DFT results

WReS2Se2 [#6]; rev-vdW-DF2 (remark: doubtful: it includes the strain energy of another functional's geometry); energy relative to the composition-weighted average of WSSe and ReSSe in their R3m forms -3.531 meV atom⁻¹